Computed values

formula	theory	remark	result
AlCl₂F(ads) → AlCl₂(ads) + F(ads) on CoAl(110) with mixed Al/Co termination	optB88-vdW//rev-vdW-DF2	the same calculation in rev-vdW-DF2 missed its lab check; no saddle was found on the path; the top lies below the separated reactants or products	barrier along the proposed path, relative to the adsorbed reactant 0.61 eV; maximum energy along the proposed reaction path, relative to the gas-phase reactant -1.44 eV
SiH₂N(CH₃)₂(ads) → N(CH₃)₂(ads) + SiH₂(ads) on C49-TiSi₂(021) (Si termination, a < c < b)	RPBE//rev-vdW-DF2	no saddle was found on the path	barrier along the proposed path, relative to the adsorbed reactant 0.22 eV